{"formula": "Al(CH3)2Br adsorbed on Al-terminated Al3Ta(110)", "xc": "r2SCAN+rVV10//rev-vdW-DF2", "remark": "the same calculation in rev-vdW-DF2 missed its lab check on binding energies", "harmonic free energy of adsorption at 10 Pa (200 °C) [eV]": -0.33, "harmonic free energy of adsorption at 10 Pa (300 °C) [eV]": -0.05, "harmonic free energy of adsorption at 10 Pa (400 °C) [eV]": 0.23}